Computed values

Cd4Zn2Se3STe2 (C2) | r²SCAN | E_form -0.70 eV per atom